DFT results

SrZn2Sn2 [P21/m], (010) surface, 9.0 Å film by DFT-PBEsol -> work function Φ 3.8 eV
Zr2ZnIn, (100)-oriented film, about 11 Å thick ({110} on the underlying tetragonal axes), with Cd for the outermost In by HSE03 -> work function Φ 3.9 eV
pyrite PdN2 (001) surface [Pa-3, cubic], 12.1 Å film by mBEEF -> work function Φ 4.3 eV
Mg3Y3Zn2Al [P-62m], (10-10) surface, 13.1 Å film by DFT (LDA) -> work function Φ 3.3 eV